First-principles data

When BiFO6Ta2 (Imma, no. 74) is calculated with r2SCAN with spin-orbit coupling, the electronic band gap Eg at the r²SCAN+SOC level is 2.34 eV.